HfAu2Cu (space group P4/mmm) by DFT-PBEsol => lowest optical phonon at the zone centre (negative if imaginary) 80.49 cm⁻¹
ZnGa2SnN4 (space group I-4) by PET-OMAD-S+D3(BJ) (machine-learned potential) => formation energy -0.40 eV/atom
Ti2MoNi (space group Fm-3m), with the lattice vectors of Ti2MoAl by v2-sregTM => density of states within about 0.2 eV of the Fermi level 0.584 states/eV per atom, mean Fermi velocity 3.041 10⁵ m/s, largest spin moment on one atom 0.001 μB
Mg2AlNbO6 (space group Fm-3m) by DFT-r2SCAN => formation energy -2.63 eV/atom
RbLi2ScP2 (space group P-3m1) by DFT-r2SCAN => formation energy -0.96 eV/atom
GeBi2Te4 (space group R-3m) by r2SCAN+rVV10 => lowest optical phonon at the zone centre (negative if imaginary) 29.78 cm⁻¹
rhombohedral potassium niobium oxide (space group R3m), under biaxial strain of -0.5% in the (10-10) plane by GLLB-SC => computed band gap 4.37 eV
Ta2V4AsP5 (space group Cm) by AM05 (remark: doubtful: it includes the strain energy of another functional's geometry) => formation energy -0.87 eV/atom